Simulation summary

aminated monoclinic HfO2(001) (bridging NH2: 3.8 nm⁻², bridging OH: 3.8 nm⁻²), surface N atom (bonded to H and 2 Hf, and to Mo of the adsorbate; 0.1 Å above the adsorbate-free surface's top heavy atom) beside the adsorbed product of the step N-H* + MoO2Cl2 → N-MoO2Cl* + HCl, surface concentration Γ = 0.95 nm⁻² by r2SCAN on r2SCAN+rVV10 geometries (remark: the surface is metastable, as it has a lower form; the product may have lower forms) => Q_Bader of N (ground state) -1.40 e, N Bader charge (core-hole state, incl. hole charge) -1.29 e